{"formula": "cubic aluminum arsenide", "sg": "F-43m, cubic", "case": "C_As at the (110) APB, after sliding sideways from the ideal structure, charge -1", "xc": "r²SCAN", "shortest interatomic distance from C at the site adjacent to the fault plane (closest site) [Å]": 2.016, "distance between C and its closest neighboring atom, far from the fault [Å]": 2.018}